{"formula": "cubic HfTiCoIr", "sg": "F-43m", "xc": "r²SCAN", "plasma energy [eV]": 3.54, "rms Fermi velocity ⟨v_F²⟩^(1/2) [×10⁵ m/s]": 3.58, "electrical resistivity times electron MFP [×10⁻¹⁶ Ω m²]": 15.1, "spin polarization of the current [%]": 36}